Computed values

r2SCAN predicts that V2Rh3In [#123] has a highest spin moment in any atom-centred sphere of 1.07 μ_B. r2SCAN gives SrCuZn [P-6m2] (remark: metallic, and in good metals electrons carry most of the heat) a ratio of bulk to shear moduli (K/G) of 2.76, a v_l of 3.61 km s⁻¹, a transverse elastic wave velocity v_t of 1.79 km s⁻¹, a v_m of 2.00 km s⁻¹, a Debye temperature of 208 K and a minimum lattice thermal conductivity of 0.49 W/m-K. HSE06 gives K2ErBiSe4 [#10] (remark: 4f levels left out) a computed minimum vertical gap between the valence and conduction bands of 2.58 eV. r2SCAN predicts that BaZrIr [#129] has a resistivity × MFP, worst axis of 24.3 ×10⁻¹⁶ Ω m².